Simulation summary

r²SCAN run on cubic Fe2TaTi (space group Fm-3m, #225) finished: interband part of Im ε(ω) at a photon energy of 3 eV = 21, interband part of Im ε(ω) at a photon energy of 5 eV = 14
r²SCAN run on hexagonal GaMo4SiC2 (space group P-6m2, #187) finished: interband part of Im ε(ω) at a photon energy of 3 eV = 16, interband part of Im ε(ω) at a photon energy of 5 eV = 12
r²SCAN run on rhombohedral AgCu2MgSc4 (space group R-3m, #166) finished: interband part of Im ε(ω) at a photon energy of 0.5 eV = 74, interband part of Im ε(ω) at a photon energy of 0.75 eV = 29, interband part of Im ε(ω) at a photon energy of 1 eV = 19, interband part of Im ε(ω) at a photon energy of 1.25 eV = 13, interband part of Im ε(ω) at a photon energy of 1.5 eV = 11, interband part of Im ε(ω) at a photon energy of 2 eV = 11
r²SCAN run on tetragonal In8ZnMg2 (space group P4/mmm, #123) finished: interband part of Im ε(ω) at a photon energy of 0.5 eV = 164, interband part of Im ε(ω) at a photon energy of 0.75 eV = 104, interband part of Im ε(ω) at a photon energy of 1 eV = 60, interband part of Im ε(ω) at a photon energy of 1.25 eV = 55, interband part of Im ε(ω) at a photon energy of 1.5 eV = 39, interband part of Im ε(ω) at a photon energy of 2 eV = 16
r²SCAN run on Hf5Ni2Ir (space group I4/mcm) finished: interband part of Im ε(ω) at a photon energy of 3 eV = 16, interband part of Im ε(ω) at a photon energy of 5 eV = 9.6
r²SCAN run on orthorhombic BiZr2 (space group Cmcm, #63) finished: interband part of Im ε(ω) at a photon energy of 3 eV = 18, interband part of Im ε(ω) at a photon energy of 5 eV = 11
r²SCAN run on orthorhombic MgSrGe3 (space group Cmcm, #63) finished: interband part of Im ε(ω) at a photon energy of 0.5 eV = 34, interband part of Im ε(ω) at a photon energy of 0.75 eV = 28, interband part of Im ε(ω) at a photon energy of 1 eV = 15, interband part of Im ε(ω) at a photon energy of 1.25 eV = 14, interband part of Im ε(ω) at a photon energy of 1.5 eV = 17, interband part of Im ε(ω) at a photon energy of 2 eV = 12
r²SCAN run on orthorhombic AgBaF4 (space group Cmcm, #63) finished: interband part of Im ε(ω) at a photon energy of 0.5 eV = 2.1, interband part of Im ε(ω) at a photon energy of 0.75 eV = 14, interband part of Im ε(ω) at a photon energy of 1 eV = 4.9, interband part of Im ε(ω) at a photon energy of 1.25 eV = 5.8, interband part of Im ε(ω) at a photon energy of 1.5 eV = 11, interband part of Im ε(ω) at a photon energy of 2 eV = 0.36
r²SCAN run on LaPt2SnSi (space group P4/nmm) finished: interband part of Im ε(ω) at a photon energy of 0.5 eV = 41, interband part of Im ε(ω) at a photon energy of 0.75 eV = 30, interband part of Im ε(ω) at a photon energy of 1 eV = 24, interband part of Im ε(ω) at a photon energy of 1.25 eV = 20, interband part of Im ε(ω) at a photon energy of 1.5 eV = 15, interband part of Im ε(ω) at a photon energy of 2 eV = 19
r²SCAN run on tetragonal GaYCa2O (space group P4/mmm, #123) finished: interband part of Im ε(ω) at a photon energy of 0.5 eV = 23, interband part of Im ε(ω) at a photon energy of 0.75 eV = 16, interband part of Im ε(ω) at a photon energy of 1 eV = 15, interband part of Im ε(ω) at a photon energy of 1.25 eV = 14, interband part of Im ε(ω) at a photon energy of 1.5 eV = 15, interband part of Im ε(ω) at a photon energy of 2 eV = 16
r²SCAN run on tetragonal Ga4Cu3NiLa2 (space group P-4m2, #115) finished: interband part of Im ε(ω) at a photon energy of 0.5 eV = 86, interband part of Im ε(ω) at a photon energy of 0.75 eV = 46, interband part of Im ε(ω) at a photon energy of 1 eV = 29, interband part of Im ε(ω) at a photon energy of 1.25 eV = 24, interband part of Im ε(ω) at a photon energy of 1.5 eV = 18, interband part of Im ε(ω) at a photon energy of 2 eV = 15
r²SCAN run on hexagonal TaCuS2 (space group P63mc, #186) finished: interband part of Im ε(ω) at a photon energy of 0.5 eV = 0.00, interband part of Im ε(ω) at a photon energy of 0.75 eV = 0.00, interband part of Im ε(ω) at a photon energy of 1 eV = 0.01, interband part of Im ε(ω) at a photon energy of 1.25 eV = 2.2, interband part of Im ε(ω) at a photon energy of 1.5 eV = 6.1, interband part of Im ε(ω) at a photon energy of 2 eV = 16